{"compound": "4H-SiC", "space_group": "P63mc", "system": "Ni on C's site, 4H polytype, quasi-cubic (k) C site, neutral", "method": "r²SCAN", "on-site spring constant k_min of nickel in the most compliant direction [eV/Å²]": 14.1, "Ni self-force constant in the principal direction of intermediate stiffness [eV/Å²]": 19.3, "largest eigenvalue of the on-site force-constant matrix of Ni [eV/Å²]": 33.5}